At the PBEsol with Hubbard-I f levels level, CeGd₃O₆ (Ia-3) shows a calculated gap in the Hubbard-I limit, where it is zero or a 4f level sets it of 2.6 eV.